DFT (PBE) run on hexagonal TaNb₃N₄ (P6̄m2, no. 187), +0.75% isotropic strain within the (0001) plane (remark: doubtful) finished: density of states within about 0.2 eV of the Fermi level = 0.099 states/eV per atom
PW91 run on Cd2SeTe (R-3m) finished: density of states within about 0.2 eV of the Fermi level = 0.322 states/eV per atom, mean Fermi velocity = 4.392 10⁵ m/s
DFT (PBE) run on AuCu3-type LuGa₃, +4.5% uniaxial strain parallel to [111] finished: density of states within about 0.2 eV of the Fermi level = 0.389 states/eV per atom, mean Fermi velocity = 7.548 10⁵ m/s, energy relative to the unstrained cell = 11.87 meV/atom, uniaxial stress, positive in tension = 3.919 GPa
DFT (PBEsol) run on tetragonal Mg₂CuZnO₄ (P4/mmm, no. 123), fixed Mg₂CdZnO₄ cell finished: density of states within about 0.2 eV of the Fermi level = 0.202 states/eV per atom, largest spin moment on one atom = 0.000 μB
DFT (LDA) run on trigonal SnSSe (P3̄m1, no. 164), fixed WSSe cell finished: density of states within about 0.2 eV of the Fermi level = 0.515 states/eV per atom
DFT (PBEsol) run on tetragonal BaIrAgIn₂ (I4mm, no. 107), +0.5% uniaxial strain parallel to [110] finished: density of states within about 0.2 eV of the Fermi level = 0.582 states/eV per atom, energy relative to the unstrained cell = 0.042 meV/atom, uniaxial stress, positive in tension = 0.188 GPa
DFT (PBEsol) run on tetragonal YbZrWO₆ (P4mm, no. 99), fixed YbTiWO₆ cell (remark: doubtful) finished: density of states within about 0.2 eV of the Fermi level = 0.671 states/eV per atom
rSCAN run on tetragonal perovskite SrRuO₃ (I4/mcm, no. 140) finished: density of states within about 0.2 eV of the Fermi level = 0.274 states/eV per atom, spin polarisation near the Fermi level = -79.05 %, largest spin moment on one atom = 1.472 μB [experiment: SrRuO3 (perovskite, Pnma): ordered moment 1.4 μB (for Ru, neutron diffraction)]
DFT (r2SCAN) run on tetragonal CaIn₂Si₂ (P4mm, no. 99), +2% isotropic strain within the (001) plane finished: density of states within about 0.2 eV of the Fermi level = 0.185 states/eV per atom, energy relative to the unstrained cell = 6.724 meV/atom, mean in-plane stress, positive in tension = 1.866 GPa
RPBE run on rhombohedral Ti₂CSi (R3̄m, no. 166), +0.75% isotropic strain within the (101̄0) plane finished: density of states within about 0.2 eV of the Fermi level = 0.525 states/eV per atom, mean Fermi velocity = 3.774 10⁵ m/s, energy relative to the unstrained cell = 1.630 meV/atom, mean in-plane stress, positive in tension = 2.268 GPa
DFT (r2SCAN) run on rhombohedral HfZr₂Nb₂N₅ (R3m, no. 160), (0001)-plane biaxial strain: +1.6%, cell clamped out of plane finished: density of states within about 0.2 eV of the Fermi level = 0.353 states/eV per atom, energy relative to the unstrained cell = 11.12 meV/atom, mean in-plane stress, positive in tension = 9.259 GPa
r²SCAN+rVV10 run on monoclinic Nb₂S₅ (P2/m, no. 10), P = 3 GPa finished: density of states within about 0.2 eV of the Fermi level = 0.539 states/eV per atom
DFT (PBE) run on tetragonal HfAu₂ (I4/mmm, no. 139), P = 2 GPa finished: density of states within about 0.2 eV of the Fermi level = 0.473 states/eV per atom, mean Fermi velocity = 3.032 10⁵ m/s
WC run on NbSe2, sheet, +0.75% biaxial strain in its plane finished: density of states within about 0.2 eV of the Fermi level = 0.869 states/eV per atom
DFT (PBE) run on cubic ReNb (Pm3̄m, no. 221), P = 4 GPa finished: density of states within about 0.2 eV of the Fermi level = 0.284 states/eV per atom, mean Fermi velocity = 8.038 10⁵ m/s, shear modulus (Hill average) = 135.8 GPa, Young's modulus (Hill average) = 351.8 GPa, elastic constant C11 = 504.9 GPa, elastic constant C12 = 177.2 GPa
DFT (r2SCAN) run on Ga₂SeTe₂, free-standing 2D crystal, fixed Sb₂SeTe₂ cell (remark: doubtful) finished: density of states within about 0.2 eV of the Fermi level = 0.491 states/eV per atom
AM05 run on cubic MgIn (Pm3̄m, no. 221) finished: density of states within about 0.2 eV of the Fermi level = 0.405 states/eV per atom, mean Fermi velocity = 15.01 10⁵ m/s
r²SCAN+rVV10 run on trigonal RuZr₃Ni₂Si₃ (P3m1, no. 156) (remark: doubtful) finished: density of states within about 0.2 eV of the Fermi level = 0.187 states/eV per atom
DFT (PBE) run on Ni2Zn2SbAs (P4mm) finished: density of states within about 0.2 eV of the Fermi level = 0.438 states/eV per atom
r²SCAN+rVV10 run on Ca2Zr2Se3Te3 (Amm2), on the lattice of Pb2Zr2Se3Te3 finished: density of states within about 0.2 eV of the Fermi level = 0.179 states/eV per atom
DFT (PBE) run on HgBaBi (P-6m2) finished: density of states within about 0.2 eV of the Fermi level = 0.903 states/eV per atom, mean Fermi velocity = 3.582 10⁵ m/s
DFT (PBE) run on rhombohedral Nb₅C₂N₃ (R3̄m, no. 166), -1% isotropic strain within the (101̄0) plane (remark: doubtful) finished: density of states within about 0.2 eV of the Fermi level = 0.415 states/eV per atom
DFT (PBEsol) run on cubic Ta₆AgAl (Pm3̄, no. 200) finished: density of states within about 0.2 eV of the Fermi level = 1.359 states/eV per atom
SCAN run on hexagonal Co₂Ge (P6₃/mmc, no. 194) finished: density of states within about 0.2 eV of the Fermi level = 0.863 states/eV per atom